Computed values

Task: estimate the DFT (PBEsol) result for the (11-20) Mo3RuCo2Si3 surface (#156) (3.9 Å thick).
Answer: E_vac − EF 4.51 eV